First-principles data

Calculations on Au$_5$Cu$_4$Ge (gold copper germanide) (space group P4/mmm) with SOGGA (remark: doubtful: it includes the strain energy of another functional's geometry) yield a formation enthalpy of 0.0 eV atom⁻¹.

With r²SCAN+D3(BJ)+SOC, we obtain for AgCu2Al (space group P4mm) a N(E) within ~0.2 eV of E$_F$ of 0.265 states/eV per atom and a mean Fermi speed of 10.77 10⁵ m/s.

With LDA, we obtain for the intermetallic La$_2$CoAg(1 1 0) surface (space group P2$_1$/m) (thickness t = 10.3 Å) a workfunction of 3.2 eV.

Calculations on the (1 0 0) face of ZrWCoSi$_2$ (zirconium tungsten cobalt silicide) (space group I$\bar{4}$m2) (thickness t = 3.7 Å) with HISS (remark: doubtful: it includes the strain energy of another functional's geometry) yield a specific surface energy of 2.4 J m⁻².

Calculations on intermetallic Hf$_3$CoNi$_2$Al$_3$ (space group P$\bar{6}$2m) with r²SCAN yield a formation enthalpy of -0.6 eV atom⁻¹.

Calculations on Rb$_3$NbSe$_2$Te$_2$ (space group Fmm2) with HSE06 yield a calculated band gap of 2.2 eV.

With LDA, we obtain for a neutral Se-on-Cr antisite in Cr4GeSe8 (space group F-43m) (26-atom cell, from the pure elements) (remark: doubtful: it includes the strain energy of another functional's geometry) a defect formation enthalpy ΔH$_f$ of 1.5 eV.

Calculations on the $\mathrm{Se_{O}}$ defect in vanadium dioxide(R) (substituted fraction x = 1/16) with r²SCAN (remark: doubtful: the cell may not be fully relaxed) yield a ΔE$_{sub}$ of 4.6 eV.